Computed values

Hf1 K2 Se3 (C2/m, no. 12) | r2SCAN+rVV10 | average volume per atom 27.8 Å3/atom
C5H5AgO4 (P21, no. 4) | r2SCAN+rVV10 | second-order elastic constant C11 27.8 GPa | second-order elastic constant C12 14.5 GPa | second-order elastic constant C13 14.2 GPa | second-order elastic constant C22 27.3 GPa | second-order elastic constant C23 10.7 GPa | second-order elastic constant C33 27.1 GPa
α-LaB3O6 | DFT (r2SCAN) | energy offset between the first and second valence bands 0.12 eV
La2CuGa (P4/mmm) | DFT (r2SCAN) | saturation magnetisation μ_0M_s 0.022 T | Fermi-level spin polarization 3 %